Computed values

amorphous Ga-Zn oxide (Ga:Zn = 1:2), O atom (bonded to 2 Ga and 1 Zn at 1.82 to 2.00 Å), defect-free, quenched sample 5 / LAK on r2SCAN geometries (remark: such values missed their lab check; a learned potential made the glass) / quadrupole coupling C_Q of ¹⁷O 5.07 MHz
4H-SiC, boron–fluorine defect pair (B_C–F_i), 4H polytype, charge -1, spin 1/2, on the quasi-cubic site of C, about Cs symmetry, nucleus: Si with 3 C at 1.87 to 1.90 Å and 1 B at 1.91 Å, 1.91 Å from the atom with the most spin / PBEsol on HSE06 geometries (remark: this charge is never the stable one; the isotropic part lacks core polarization) / isotropic ²⁹Si hyperfine coupling a -15.7 MHz / axial ²⁹Si hyperfine coupling b (A∥ = a + 2b) -6.53 MHz
amorphous In-Ga-Zn oxide (In:Ga:Zn = 2:3:1), Zn atom (bonded to 5 O; to 4 O without the defect; 3.67 Å from the defect) at interstitial H (charge -1; as H on metal; nearest metals In at 1.8 Å, Ga at 1.9 Å, In at 2.5 Å, Zn at 2.6 Å and In at 3.2 Å) / LAK on r2SCAN geometries (remark: such values missed their lab check; a learned potential made the glass; usually not the lowest form at this charge) / quadrupole coupling C_Q of ⁶⁷Zn 19.8 MHz
α-Al2O3 [R-3c], gallium–vacancy defect pair (Ga_Al–V_Al), charge -2, spin 1/2, about C1 symmetry, nucleus: Al with 6 O at 1.90 to 1.94 Å, part of the defect, 3.79 Å from the atom with the most spin / HSE06 / quadrupole coupling eQVzz/h of ²⁷Al 3.97 MHz / field-gradient asymmetry η 0.35 / net spin on the atom (in its Voronoi cell) 0.000 electrons
bare amorphous HfO2, S atom (in C2H5S; bonded to C, and to Hf of the surface) of reacted EtSH (split into C2H5S (on Hf) and H (on O)), coverage 0.84 per nm² / PBEsol ΔSCF on r2SCAN+rVV10 geometries (remark: not checked against measurements; one small patch, and a learned potential made the glass; other products may be lower) / core-level S 2p3/2 binding-energy shift (relative to S bonded to H and C in gaseous EtSH) -2.65 eV
reaction AlH3(N(CH3)3)* → AlH3* + N(CH3)3* on Al-terminated RuAl(100) precovered with 2.5 (EtCp) per nm², supercell area of 1.61 nm² / RPBE//rev-vdW-DF2 (remark: the layer rearranges into a higher form than its reference, and a lower one may exist; the barrier may be too high, as the path starts above the reactants' lowest state; the search may have missed a lower arrangement of the layer; only an estimate, as no saddle converged; the reactant is unbound in this method, so this means little) / activation barrier from the adsorbed reactant 0.24 eV
intermediate complex in the ligand exchange WH3F3 + BH3 → WH4F2 + BH2F in the gas phase, 2S+1 = 1, both reactant-side and product-side bonds present / ωB97M-V//ωB97X-D3(BJ) (remark: not checked against measurements) / enthalpy at 298 K relative to the separated reactants -105.2 kJ/mol
gaseous In(CH2tBu)Cl2, name: dichloro(neopentyl)indium / binary-encounter-Bethe (BEB) theory on G0W0 levels//ωB97X-D3(BJ) (remark: this method missed its lab check) / peak total electron-impact ionization cross section 25.2 Å²